| compound | symmetry | system | method | remark | result |
|---|---|---|---|---|---|
| zinc-blende Si0.5Ge0.5 | F-43m | carbon–vacancy complex (C_Si–V_Si), an ordered alloy, charge -1, spin 1/2, about Cs symmetry, nucleus: Si with 4 Ge at 2.40 to 2.41 Å, 2.41 Å from the atom with the most spin, mean of 2 alike | HSE06 | the ground state is unsure; may be spin-contaminated; the isotropic part lacks core polarization | eigenvalue of A(²⁹Si) closest to zero -14.3 MHz; ²⁹Si principal hyperfine coupling constant (intermediate in magnitude) -16.0 MHz; ²⁹Si A-tensor eigenvalue of greatest magnitude -33.1 MHz |
| isolated Li⁰–Mo⁰ atom pair | - | lowest electronic state found, positive when Mo carries the partial positive charge | scalar-relativistic r²SCAN | - | net electric dipole at a pair distance of 0.35 Å 0.72 D; net electric dipole at a pair distance of 0.4 Å 0.81 D; net electric dipole at a pair distance of 0.45 Å 0.91 D; net electric dipole at a pair distance of 0.5 Å 0.99 D; net electric dipole at a pair distance of 0.6 Å 2.38 D; net electric dipole at a pair distance of 0.7 Å 2.70 D |
| H atom transfer from adsorbed SiH3N(CH3)2 to the Si-terminated Mo5Si3(110) surface, leaving SiH2N(CH3)2* | - | - | harmonic transition-state theory on RPBE//rev-vdW-DF2 | no saddle was found on the path | log10 of the forward rate coefficient in s⁻¹ at 200 °C 13.0; log10 of the forward rate coefficient in s⁻¹ at 300 °C 13.1; log10 of the forward rate coefficient in s⁻¹ at 400 °C 13.1; log10 of the backward rate constant in site⁻¹ s⁻¹ at 300 °C and unit coverages 6.9; log₁₀ of the surface reaction probability per collision from the gas phase at 300 °C -0.3 |
| bare (0001)-oriented β-Si3N4 surface | - | N atom (in C9H24HfN3; bonded to 2 C and Hf) of the adsorbed product of the step Hf(NEtMe)4 → Hf(NEtMe)3* + NEtMe*, adsorbed at an areal density of 0.67/nm² | PBEsol ΔSCF on r²SCAN+rVV10 geometries | not checked against measurements; the surface is metastable, as it has a lower form; the product may have lower forms | XPS chemical shift of N 1s referenced to N bonded to 2 C and one Hf in TEMAHf vapor 1.71 eV |
| gas-phase ion-pair formation e⁻ + SiCpH2 → SiH2⁺ + Cp⁻ + e⁻ | - | - | ωB97M-V//ωB97X-D3(BJ) | not checked against measurements | Eth (thermochemical, 0 K) 9.16 eV |
| P21/c monoclinic phase of HfO2 with Pb dopants at 3.12% of cation sites and charge-neutralizing O vacancies at 1.56% of sites | - | fully relaxed, single Hf31PbO63 SQS | PBEsol | not checked against measurements | mean optical dielectric constant 5.05 |
| a single Mo adatom on W(110), with half a layer of O in threefold hollows (2×1) | - | - | r²SCAN+rVV10 | this method missed its lab check on metal adatoms; the adatom is metastable, as it's lower once it enters or rearranges the surface | adsorption energy relative to the free atom (negative = bound) -3.631 eV |
| 4H-SiC(000-1) with bilayer-height steps and H termination away from the reaction site | - | reaction B(CH3)3(g) → B(CH3)2* + CH3* (dissociative adsorption) at two neighbouring atoms of a step's edge (bare Si and bare Si), in-plane supercell area 2.62 nm² | r²SCAN+rVV10 | this method missed its lab check on barriers; a spin crossing wasn't calculated | activation energy with respect to the adsorbed reactant 0.26 eV; energy barrier of the reverse step 1.64 eV |
| the aqueous cleavage of the Si-N bond of Si(NH2)3-NHSi(CH3)3 (a cluster model of SiCN) by HF with H3O⁺ | - | 3 further explicit waters, etchant at 1 mol/L, its parts already together, a second alternative to the lowest path found, associative path | ωB97M-V/SMD//B3LYP-D4 | this method missed its lab check; ωB97M-V's Si-N barriers are far below those from measured etch rates | ΔG‡ at 25 °C (maximum rise in G from the reactants or any prior minimum) 49.7 kJ mol⁻¹ |
| amorphous Ta2O5 | - | one H2O molecule, at one cell's lowest site, centred 2.08 Å from the nearest atom of the undisturbed glass, closest contact H to O 1.52 Å | r²SCAN on r²SCAN+rVV10 geometries | not checked against measurements; a learned potential made the glass; for the intact gas, which may also react with the glass | E(host + dissolved gas) − E(host) − E(free gas) -1.09 eV |
| cubic Sc2O3 | Ia-3 | oxygen vacancy (V_O), charge 0, atom: Sc with 5 O at 2.07 to 2.15 Å, 2.2 Å from the defect | r²SCAN ΔSCF | such values missed their lab check, which had only other elements | scandium 2p core-electron binding energy minus its value at the same site in the defect-free lattice -1.31 eV; Sc 2p core-level binding energy shift relative to the average over Sc sites in the perfect crystal -1.34 eV; initial-state term of ΔEB(Sc 2p) (defective minus perfect crystal, same site) -0.35 eV; final-state contribution to the Sc 2p core-level shift relative to the same site in the perfect crystal -0.96 eV |
| amorphous phase of In-Ga-Zn-O with 10:1:1 cation stoichiometry | - | O atom (bonded to 4 In; 2.77 Å from the defect) at an O vacancy (charge +2; the missing O was bonded to 2 In, 1 Ga and 1 Zn; nearest metals Zn at 1.9 Å, In at 2.3 Å, In at 2.5 Å, Ga at 2.5 Å and Ga at 3.6 Å) | r²SCAN | such values missed their lab check; a learned potential made the glass | oxygen-17 quadrupolar coupling C_Q 1.66 MHz; asymmetry parameter η of the electric field gradient tensor 0.76 |